Simulation summary

Formula	Symmetry	Case	Functional	Work function [eV]
rhombohedral BaOsF6	R-3	(11-20)-oriented surface, film thickness 7.5 Å	AM05	4.84